First-principles data

Ti4Pt4Ge3Si (Amm2), Hf_Ti defect (site 2 of 3), sublattice concentration 1/8; GGA-PBEsol; energy of substitution -0.12 eV
CaCdMo2O8 (I-4); GGA-PBEsol; lattice constant a 5.186 angstrom; c lattice constant 11.20 angstrom
BaMnAu2 (P4/mmm); GGA-PBEsol; lattice constant a 3.425 angstrom; c lattice constant 7.440 angstrom; mass density 11.15 g/cm3; average nearest-neighbour interatomic distance 2.924 angstrom; smallest interatomic separation 2.771 angstrom
CdAl2S4 (I41/amd), Si_Al defect, sublattice concentration 1/8; PET-OMat-S+D3(BJ) (machine-learned potential); energy of substitution 2.27 eV
In3PSb2 (P3m1); PET-OMAD-S (machine-learned potential); single-crystal elastic constant C44 18.38 GPa
(11-20)-oriented KYS2 surface (R-3m), film thickness 8.1 Å; PET-MAD-S 1.6 (machine-learned potential); surface energy σ 0.77 J/m2
Ge2Ga2Te5 (P-3m1); GGA-PBE (remark: doubtful: it includes the strain energy of another functional's geometry); formation energy -0.13 eV per atom
Ga2Al2SiO8 (C2/m), Li_i^{0} defect, 39-atom supercell, elemental reference states; DFT-LDA (remark: doubtful: it includes the strain energy of another functional's geometry); formation enthalpy 0.31 eV
(11-20)-oriented TaSiC2 surface (P63mc), film thickness 6.4 Å; SevenNet-l3i5 (machine-learned potential); surface energy σ 1.73 J/m2
(100)-oriented HfTiO4 surface (Pmn21), film thickness 3.9 Å; GGA-PBE; E_vac − E_CBM 3.40 eV
V3Ga (Cmmm), (010) surface, 4.2 Å film; r2SCAN+rVV10; density of states within about 0.2 eV of the Fermi energy 0.982 states/eV per atom
SnGe4C (P3m1), (11-20) surface, 7.7 Å film; PW91; WF 4.24 eV